Simulation summary

Cs2Na2Mg4As3P (I4mm) | DFT-PBEsol | mean electron mass: 0.14 electron masses
tetragonal MgSc2Pd3 (P4/mmm) | PET-OMat-S (machine-learned potential) | energy of formation: -0.85 eV per atom